Simulation summary

compound & symmetry & system & functional & remark & result \\
\hline
monoclinic ZrO2 & P21/c & interstitial Zr & r2SCAN with HSE06 band edges & further charges may be stable & transition level (4+/3+) above E$_{v}$ 2.86 eV; transition level (4+/3+) below E$_{c}$ 2.34 eV; triple donor level (3+/2+) above E$_{v}$ 3.54 eV; triple donor level (3+/2+) below E$_{c}$ 1.67 eV; double donor level (2+/+) above E$_{v}$ 3.92 eV; double donor level (2+/+) below E$_{c}$ 1.28 eV \\
LaLuO$_{3}$ & Pnma, No. 62 & (100)-oriented surface, top layer 2 O, then LaO & DFT (r2SCAN) & - & theoretical band gap at the surface 3.59 eV \\